Calculated properties

## Pt7Ge (space group Fm-3m)
GFN1-xTB (tight binding) results
softest optical mode frequency at q = 0 (negative if unstable): 34.58 cm^-1

## Pb6SSeTe4 (space group Cm)
MACE-MPA-0 (machine-learned potential) results
softest optical mode frequency at q = 0 (negative if unstable): 17.04 cm^-1

## C28H18N2O2 (space group P21/c), P = 3 GPa
r²SCAN+D3(BJ) results
softest optical mode frequency at q = 0 (negative if unstable): 25.76 cm^-1

## Cs2HfClBr5 (space group I4mm)
PET-MAD-S 1.6 (machine-learned potential) results
softest optical mode frequency at q = 0 (negative if unstable): 24.68 cm^-1